Task: estimate the PET-OMAD-S (machine-learned potential) result for hexagonal ScPd6Pb2 (space group P-62m, #189).
Answer: bulk modulus B0 126 GPa

Task: estimate the rev-vdW-DF2 result for neutral antisite magnesium on the ruthenium sublattice in orthorhombic MgRuAs (space group Pnma, #62) (vs. pure elements, 24 atoms/cell) (remark: doubtful: it includes the strain energy of another functional's geometry).
Answer: E_form 0.91 eV

Q: What does DFT (r2SCAN) give for a rhombohedral MgLaPd4In2(11-20) slab (space group R-3m, #166) (4.5 Å thick film)?
A: The surface energy per unit area is 1.04 J/m².

Q: What does DFT (r2SCAN) give for Cr substituting for Ge in Cu2ZnGeTe4 (space group I-4) (1 in 4) (remark: doubtful: the moment doesn't fit the electron count, so bands are partly filled on this k-mesh)?
A: The calculated energy of the lowest unoccupied state relative to the highest occupied state is 0.000 eV.

Task: estimate the DFT (r2SCAN) result for a neutral missing cobalt atom in orthorhombic Ti3NbRu3Co (space group Amm2, #38) (cell size N_atoms = 32).
Answer: electronic DOS in a window of about ±0.4 eV centered on the Fermi energy 0.494 states/eV per atom, spin polarization near EF 28.77 %, total spin moment per cell 3.829 μ_B and highest spin moment of any atom 1.571 μ_B

Task: estimate the r2SCAN+SOC result for a monoclinic Au2Ag3Zn6(100) slab (space group C2/m, #12) (12.5 Å thick film) (remark: doubtful: it includes the strain energy of another functional's geometry).
Answer: surface energy per unit area 0.78 J/m²

Q: What does rVV10 give for a two-dimensional crystal of monoclinic RhPoAt (space group C2/m, #12) (3L)?
A: The cleaving energy is 0.50 J/m².

Task: estimate the WC result for a neutral missing copper atom in hexagonal Zr5CuSb3 (space group P6_3/mcm, #193) (cell size N_atoms = 36).
Answer: electronic DOS in a window of about ±0.4 eV centered on the Fermi energy 0.663 states/eV per atom

Task: estimate the DFT (r2SCAN) result for the (001) surface of K2NiCl4 (space group I4/mmm) (15.0 Å film).
Answer: EA 4.38 eV

Task: estimate the PBEsol+D3(BJ) result for a tetragonal GaAl2AsSb2(100) slab (space group I-4m2, #119) (8.5 Å thick film) (remark: doubtful: it includes the strain energy of another functional's geometry).
Answer: surface energy per unit area 0.88 J/m²

Q: What does DFT (r2SCAN) give for Rh substituting for Sb in Cu3SbSe4 (space group I-42m) (1 in 4)?
A: The substitutional energy is 0.16 eV.

When PbSnS2 (Pnma) is measured, the optical gap is 1.05 eV.
Task: estimate the HISS+SOC result for PbSnS2 (space group C2/m) (remark: doubtful: the gap is so narrow that the bands may be crossed or inverted).
Answer: calculated bandgap energy 0.14 eV